Calculated properties

crystal	case	functional	remark	result
SiH3Cl* dissociation to SiH2Cl* + H* over Si-precovered, Si-terminated tetragonal WSi2(112) (14.5 adatoms/nm²)	in-plane cell area 1.24 nm²	rev-vdW-DF2	not checked against measurements; the surface itself rearranges; the layer rearranges into a lower form than its reference; an adsorbed state may be short-lived; the search may have missed a lower arrangement of the layer	surface reaction energy ΔE, each adsorbate in its own cell -1.25 eV
the reaction HCOOH* → HCOO* + H* on Mo(110) precovered with 2.7 N(CH3)2 per nm²	1.12 nm² cell	rev-vdW-DF2	not checked against measurements	surface reaction energy ΔE, each adsorbate in its own cell -1.42 eV
reaction Al(CH3CH(CH2)CH3)2* + Ni(tmeda)Cl2* → Al(CH3CH(CH2)CH3)2Cl* + Ni(tmeda)Cl* on Al-terminated Ni2Al3(10-11)	tmeda: tetramethylethylenediamine	RPBE//rev-vdW-DF2	this method puts whole depositions too far uphill	surface reaction energy ΔE, each adsorbate in its own cell -0.49 eV
reaction Ta((CH3)3CN)(N(CH3)2)N* + H* → Ta((CH3)3CN)N* + HN(CH3)2* on N-terminated ε-TaN(10-11)	-	RPBE//rev-vdW-DF2	this method puts whole depositions too far uphill	surface reaction energy ΔE, each adsorbate in its own cell 0.75 eV
dissociation of adsorbed CH3N(CH)CH3 into adsorbed N(CH3)2 and CH on the (101) surface of θ-CuAl2, Al/Cu-terminated	-	RPBE//rev-vdW-DF2	not checked against measurements	surface reaction energy ΔE, each adsorbate in its own cell -0.52 eV
the reaction BH2OC(CF3)(CHC(CF3)(O))* → BHOC(CF3)(CHC(CF3)(O))* + H* on Ir(100)	-	RPBE//rev-vdW-DF2	not checked against measurements; a lower, chelated state may have been missed	surface reaction energy ΔE, each adsorbate in its own cell -1.54 eV
reaction SiBrCl2* → SiBrCl* + Cl* on Si-terminated ZrSi2(021) (axes c < a < b)	-	r2SCAN+rVV10//rev-vdW-DF2	not checked against measurements	surface reaction energy ΔE, each adsorbate in its own cell -0.75 eV
(101) face of α-cristobalite SiO2 carrying 4.9 NH2 per nm²	etch step (*O)SiF3 + HF(g) + HF(g) → *OH + HF(g) + SiF4(g) (HF breaking the last Si-O back bond, with a second HF as the proton's relay; once the site has reacted with 2 HF), simulation cell of 1.63 nm²	HSE06-D3(BJ)//r2SCAN+rVV10	not checked against measurements; the surface is metastable, as it has a lower form	reaction energy from separated reactants to separated products 0.20 eV; E(separated products) − E(separated reactants) at the best site found 0.02 eV; energy of reaction from infinitely separated reactants to surface-bound products prior to desorption -0.82 eV
the reaction Al(Me-amd)(C2H5)* → Al(C2H5)* + Me-amd* on Al/Cu-terminated η2-CuAl(001) (axes b < c < a)	Me-amd: N,N'-dimethylacetamidinate	rev-vdW-DF2	this method puts whole depositions too far uphill	surface reaction energy ΔE, each adsorbate in its own cell 0.48 eV
*Ni(C2H5)Cl → *Ni(C2H4)Cl + *H over Ni(111)	-	r2SCAN+rVV10//rev-vdW-DF2	this method puts whole depositions too far uphill	surface reaction energy ΔE, each adsorbate in its own cell -0.38 eV
reaction CO* → C* + O* on Al/Co-terminated CoAl(110) precovered with 6.6 AlCl per nm²	in-plane cell area 0.91 nm²	optB88-vdW//rev-vdW-DF2	not checked against measurements	surface reaction energy ΔE, each adsorbate in its own cell 0.50 eV
SiHF3* → SiHF2* + F* on Co/Si-terminated CoSi2(110)	-	optB88-vdW//rev-vdW-DF2	not checked against measurements	surface reaction energy ΔE, each adsorbate in its own cell -0.32 eV
reaction H2* + Cl* → HCl* + H* on Si-terminated tetragonal MoSi2(112) precovered with 8.1 Cl per nm²	in-plane cell area 1.24 nm²	r2SCAN+rVV10//rev-vdW-DF2	not checked against measurements; the surface itself rearranges; the layer rearranges into a lower form than its reference; the layer has a lower arrangement that the search missed; may include a further rebuilding of the surface	surface reaction energy ΔE, each adsorbate in its own cell -0.11 eV
the reaction HfBr4* + SiCl3* → HfBr3* + SiBrCl3* on Si-terminated HfSi(210) (axes b < c < a)	-	optB88-vdW//rev-vdW-DF2	this method puts whole depositions too far uphill	surface reaction energy ΔE, each adsorbate in its own cell 2.21 eV
hydrogenated amorphous silicon carbonitride (SiCN:H) with 21% H (modelled as Si46N32C26H28)	reaction Si-C + H2 → Si-H + H-C of one molecule with one Si-C bond, at one 1.9 Å bond picked for a low product, with the attacked Si bonded to 2 N and 2 C, and the leaving C to 3 Si at angles of 110° and 117° to the bond	r2SCAN+rVV10	this method missed its lab check on reaction energies; the glass is a bond-switching model; other bonds change too; this glass's gap and easiest reactions may be those of defects	reaction energy relative to the gas-phase molecule and the pristine glass (negative = exothermic) -1.49 eV
Si(100)-(2×1), with one F on each dimer atom	etch step Cl(g) → Cl (on its neighbour Si), with none of the surface's bonds parted (the first reaction of Cl• near the Si-Si back bond of (*Si)2SiF2; once the site has reacted with 1 F2), 1.18 nm² cell	HSE06-D3(BJ)//r2SCAN+rVV10	not checked against measurements; the path was followed in a higher electronic state; without the halogen atom's spin-orbit coupling	energy change from the separated reactants to the product -1.32 eV